First-principles data

Crystal, Space group, Case, Functional, Minimum B-N bond distance at the defect in the 96-site cell with one k-point [Å], Total spin magnetic moment [μ_B]
h-boron nitride, P6_3/mmc, "complex of a B-on-N antisite defect and a N-on-B antisite defect (B_N–N_B), at the measured lattice, charge 0, C1 but nearly Cs symmetry", r²SCAN, 1.336, 0